DFT results

RPBE predicts that a Ge dangling bond (backed by three Ge) near the interface of Al2O3 on Ge(001) (0.6 Å into the Ge from interface 2, the lower (001) face of Ge against Al2O3, total charge 0, reaction: among the atoms of Ge• + HCl, a step that breaks O-Al, Al-Cl, O-H and Al-Cl and forms Ge-Cl, Ge-H and Al-O) (remark: one path at one site in one model; a more direct path may be much lower; more than one step, with one saddle converged; not checked against measurements) has a barrier for the forward reaction of 2.73 eV and a reverse barrier of 0.77 eV. HSE06 hybrid DFT predicts that a regular Si-Si bond near the SiO₂/Si(001) interface (model 2) (1.9 Å into the Si from interface 1, total charge 0, reaction: Si-Si + HF → Si-F + H-Si) (remark: one path at one site in one model; an end point may not be fully relaxed; the path dips below its start; the reactants have a lower arrangement; not checked against measurements) has a barrier for the forward reaction of 1.62 eV and a reaction energy (negative = exothermic) of -0.85 eV. HSE06 hybrid DFT predicts that a regular N atom near the interface of nitrided SiO2 on the polar faces of 4H-SiC (1.0 Å into the 4H-SiC from interface 2, the C face, (000-1), of 4H-SiC against nitrided SiO2, total charge +1, reaction: H in a bond of the channel → H on the interface's N) (remark: one path at one site in one model; the reactants have a lower arrangement; not checked against measurements) has a barrier for the forward reaction of 0.39 eV and a reaction energy (negative = exothermic) of -0.48 eV. HSE06 hybrid DFT predicts that an O vacancy near the interface of a SiO₂ layer on the polar faces of GaN (1.1 Å into the amorphous SiO2 from interface 2, the N face, (000-1), of GaN against SiO2, total charge 0, reaction: Si-Si + H2 → Si-H + H-Si) (remark: one path at one site in one model; not checked against measurements) has a barrier for the forward reaction of 2.53 eV, a reverse barrier of 1.86 eV and a reaction energy (negative = exothermic) of 0.66 eV. RPBE gives a regular Si-O bond near the interface of SiO₂-covered Si₀.₅Ge₀.₅(001) strained to the Si lattice constant (0.6 Å into the Si0.5Ge0.5 from interface 1, total charge 0, reaction: Si-O + H2O → Si-OH + H-O) (remark: one path at one site in one model; not checked against measurements) a barrier for the forward reaction of 1.50 eV, a reverse barrier of 0.49 eV and a reaction energy (negative = exothermic) of 1.02 eV. HISS gives a near-interface Ge dangling bond with three Ge back-bonds at HfO₂/Ge(001) (0.6 Å into the Ge from interface 1, the upper (001) face of Ge against HfO2, total charge 0, reaction: Ge-H → bare Ge + H in a nearby bond) (remark: one path at one site in one model; a route with other bond changes is lower; the bonds that change differ from those named; not checked against measurements) a barrier for the forward reaction of 2.28 eV and a reverse barrier of 0.87 eV. r2SCAN+rVV10 predicts that a regular Si-O bond near the interface of SiO₂-covered Si₀.₇₅Ge₀.₂₅(001) strained to the Si lattice constant (0.8 Å into the amorphous SiO2 from interface 1, total charge 0, reaction: among the atoms of Si-O + HCl, a step that breaks Cl-H and forms Si-Cl and O-H) (remark: one path at one site in one model; a more direct path may be much lower; not checked against measurements) has a barrier for the forward reaction of 1.30 eV and a reverse barrier of 0.08 eV. HISS gives a near-interface Ge dangling bond with three Ge back-bonds at GeO₂/Ge(001) (0.9 Å into the Ge from interface 1, total charge 0, reaction: Ge• + HCl → Ge-Cl + H) (remark: one path at one site in one model; an end point may not be fully relaxed; may include a change elsewhere in the stack; not checked against measurements) a barrier for the forward reaction of 1.53 eV, a reverse barrier of 0.39 eV and a reaction energy (negative = exothermic) of 1.15 eV. r2SCAN meta-GGA gives a threefold As with two Ga and one As neighbour, carrying a dangling bond, near the interface of Al₂O₃ on As-terminated GaAs(001) (1.6 Å into the GaAs from interface 2, the lower As-terminated (001) face of GaAs against Al2O3, total charge 0, reaction: As-H → H in one of that atom's back bonds) (remark: one path at one site in one model; the bonds that change differ from those named; the reactants have a lower arrangement; not checked against measurements) a barrier for the forward reaction of 0.49 eV and a reaction energy (negative = exothermic) of -0.62 eV. HISS gives near-interface Si dangling bond (back bonds: 2 Si, 1 O) in HfSiO₄ on Si(001) (0.7 Å into the Si from interface 1, the upper (001) face of Si against HfSiO4, total charge 0, reaction: among the atoms of Si• + HCl, a step that breaks O-Hf and O-H and forms Si-H and Si-Cl) (remark: one path at one site in one model; a more direct path may be much lower; the start was held apart, and is no minimum; not checked against measurements) a barrier for the forward reaction of 0.58 eV. HSE06 hybrid DFT gives an O monovacancy near the interface of Al₂O₃-capped, In-terminated InP(001) (2.5 Å into the amorphous Al2O3 from interface 1, the upper cation-terminated (001) face of InP against Al2O3, total charge +1, reaction: H in the O vacancy → the vacancy + H on a nearby anion) (remark: one path at one site in one model; not checked against measurements) a barrier for the forward reaction of 1.64 eV, a reverse barrier of 0.38 eV and a reaction energy (negative = exothermic) of 1.26 eV. HISS predicts that a dangling bond on a Si atom with two Si-Ge bonds and one Si-Si bond near the interface of a HfO₂/SiO₂ gate stack on Si₀.₇₅Ge₀.₂₅(001) pseudomorphically strained to Si (0.6 Å into the Si0.75Ge0.25 from interface 4, the lower (001) face of Si0.75Ge0.25 against SiO2, total charge +1, reaction: Si-H → H in one of that atom's back bonds) (remark: one path at one site in one model; a carrier stays in the bands, so the reacting atoms have another charge; the same calculation in HSE06 missed its lab check) has a barrier for the forward reaction of 1.73 eV, a reverse barrier of 0.29 eV and a reaction energy (negative = exothermic) of 1.45 eV.